DFT results

KMnBr$_{2}$Cl (P4/mmm) was studied in r2SCAN+U+rVV10, where its m* of holes parallel to the (001) plane equals 1.1 m_0 and its effective hole mass along the crystallographic c axis equals 5.3 m_0.
Within r2SCAN+rVV10, C10H6Br2O2S3 (P-1) is found to have a hole mass 18° off the a-axis of 6.8 m_0, a valence-band hole effective mass at an angle of 17° to c of 8.1 m_0 and an effective mass of holes at 6° to the ac-plane normal of 23 m_0.
Within r2SCAN, Rb$_{3}$Pa$_{3}$UN$_{8}$ (R$\bar{3}$m) is found to have a m* of holes parallel to the (001) plane of 1.2 m_0 and an effective hole mass along the crystallographic c axis of 6.4 m_0.
Within r2SCAN, LiMg4Fe2H13 (P63/mmc) is found to have a m* of holes parallel to the (001) plane of 12 m_0 and an effective hole mass along the crystallographic c axis of 29 m_0.
K$_{3}$PbMg$_{2}$Cl$_{9}$ (P$\bar{3}$m1) was studied in r2SCAN+rVV10, where its m* of holes parallel to the (001) plane equals 2.5 m_0 and its effective hole mass along the crystallographic c axis equals 20 m_0.
Within r2SCAN, ZrAs$_{8}$O$_{18}$ (C2/c) is found to have a valence-band hole effective mass at an angle of 19° to c of 1.7 m_0, a hole mass 19° off the bc-plane normal of 2.6 m_0 and a b-axis hole effective mass of 3.6 m_0.
BaCu$_{4}$TiO(PO$_{4}$)$_{4}$ (P42$_{1}$2) was studied in r2SCAN, where its m* of holes parallel to the (001) plane equals 28 m_0 and its effective hole mass along the crystallographic c axis equals 45 m_0.
Within r2SCAN, CaYO(BO$_{3}$) (Pnma) is found to have an effective hole mass along the crystallographic c axis of 1.4 m_0, a hole mass along the a-axis of 4.5 m_0 and a b-axis hole effective mass of 7.4 m_0.
C$_{10}$H$_{20}$O$_{6}$ (P2$_{1}$) was studied in r2SCAN+rVV10, where its hole mass along the a-axis equals 1.8 m_0.
Within r2SCAN, K$_{4}$W$_{2}$O$_{6}$S$_{2}$·3H$_{2}$O (C2/c) is found to have a hole mass along the a-axis of 13 m_0 and a b-axis hole effective mass of 16 m_0.
Within r2SCAN, Cu2FeSiS4 (I-42m) is found to have a m* of holes parallel to the (001) plane of 6.0 m_0 and an effective hole mass along the crystallographic c axis of 6.1 m_0.
Bi$_{3}$O$_{4}$F (R$\bar{3}$m) was studied in r2SCAN, where its m* of holes parallel to the (001) plane equals 2.2 m_0 and its effective hole mass along the crystallographic c axis equals 3.4 m_0.
Cs$_{2}$LiAsO$_{4}$ (Cmc2$_{1}$) was studied in r2SCAN, where its hole mass along the a-axis equals 3.3 m_0 and its effective hole mass along the crystallographic c axis equals 13 m_0.
Sr5Mn5O13 (P4/m) was studied in r2SCAN+U, where its m* of holes parallel to the (001) plane equals 2.0 m_0 and its effective hole mass along the crystallographic c axis equals 4.2 m_0.
KMnInCl$_{4}$ (P2$_{1}$/m) was studied in r2SCAN+U+rVV10, where its valence-band hole effective mass at an angle of 8° to c equals 1.6 m_0, its b-axis hole effective mass equals 3.3 m_0 and its hole mass 8° off the bc-plane normal equals 7.9 m_0.
Within r2SCAN, LiScSi$_{2}$O$_{6}$ (C2/c) is found to have an effective hole mass along the crystallographic c axis of 3.0 m_0, a b-axis hole effective mass of 3.0 m_0 and a hole effective mass perpendicular to the bc plane of 19 m_0.
TiSnCl$_{6}$ (C2/m) was studied in r2SCAN+rVV10, where its m$_{h}$* at 3° from [101] equals 0.21 m_0 and its m$_{h}$* at 4° from [10$\bar{1}$] equals 0.38 m_0.
Y$_{3}$CBr$_{5}$ (P$\bar{1}$) was studied in r2SCAN+rVV10, where its hole effective mass at 11° from the b axis equals 0.47 m_0, its m* of holes at 22° from the normal to (001) equals 2.9 m_0 and its hole mass 8° off the bc-plane normal equals 6.6 m_0.
Within r2SCAN, AgF$_{2}$ (Cmce) is found to have an effective hole mass along the crystallographic c axis of 2.0 m_0, a hole mass along the a-axis of 4.5 m_0 and a b-axis hole effective mass of 6.1 m_0.
Within r2SCAN+rVV10, RbCu$_{2}$ICl$_{2}$ (P2$_{1}$/m) is found to have a valence-band hole effective mass at an angle of 2° to c of 3.4 m_0 and a b-axis hole effective mass of 5.8 m_0.
Within r2SCAN+U+rVV10, KTlV$_{2}$Br$_{8}$ (R$\bar{3}$) is found to have a m* of holes parallel to the (001) plane of 15 m_0 and an effective hole mass along the crystallographic c axis of 11 m_0.
Within r2SCAN, LaHfSbO$_{6}$ (P$\bar{3}$1c) is found to have a m* of holes parallel to the (001) plane of 5.0 m_0 and an effective hole mass along the crystallographic c axis of 6.1 m_0.
Within r2SCAN+U+rVV10, MnMo$_{2}$O$_{8}$ (P$\bar{1}$) is found to have an effective mass of holes at 21° to the ac-plane normal of 2.6 m_0, a m$_{h}$* at 4° from [111] of 3.4 m_0 and a m$_{h}$* at 23° from [10$\bar{1}$] of 46 m_0.
Within r2SCAN, Cs$_{3}$K$_{2}$TcO$_{6}$ (C2/m) is found to have a m$_{h}$* at 4° from [101] of 2.5 m_0, a m$_{h}$* at 6° from [10$\bar{1}$] of 13 m_0 and a b-axis hole effective mass of 37 m_0.
Within r2SCAN+rVV10, Cs2ReI5Br (I4mm) is found to have a m* of holes parallel to the (001) plane of 0.66 m_0 and an effective hole mass along the crystallographic c axis of 19 m_0.
Na$_{7}$O$_{2}$I$_{3}$ (I4/mmm) was studied in r2SCAN, where its m* of holes parallel to the (001) plane equals 4.7 m_0 and its effective hole mass along the crystallographic c axis equals 34 m_0.
Within r2SCAN+rVV10, Ag$_{2}$CdSnTe$_{3}$S (Cm) is found to have a hole mass 8° off the a-axis of 0.17 m_0, a m* of holes at 8° from the normal to (001) of 0.83 m_0 and a b-axis hole effective mass of 3.4 m_0.
Tl$_{3}$WF$_{7}$ (R3m) was studied in r2SCAN+U, where its m* of holes parallel to the (001) plane equals 1.5 m_0 and its effective hole mass along the crystallographic c axis equals 3.3 m_0.
C12H8AgN3O3S (P-1, #2) was studied in r2SCAN+rVV10, where its hole mass 8° off the a-axis equals 2.9 m_0, its m$_{h}$* at 10° from [111] equals 6.0 m_0 and its m$_{h}$* at 12° from [01$\bar{1}$] equals 33 m_0.
NaO7P2Y (P2_1, monoclinic) was studied in r2SCAN, where its b-axis hole effective mass equals 2.2 m_0, its hole mass 15° off the bc-plane normal equals 24 m_0 and its valence-band hole effective mass at an angle of 15° to c equals 36 m_0.
Within r2SCAN, AgPdRhO$_{4}$ (Imma) is found to have an effective hole mass along the crystallographic c axis of 1.2 m_0, a b-axis hole effective mass of 2.1 m_0 and a hole mass along the a-axis of 6.1 m_0.
Within r2SCAN+rVV10, CsGaCl$_{3}$ (P$\bar{1}$) is found to have a m$_{h}$* at 14° from [01$\bar{1}$] of 1.0 m_0, a hole mass 14° off the bc-plane normal of 6.3 m_0 and a m$_{h}$* at 16° from [011] of 9.0 m_0.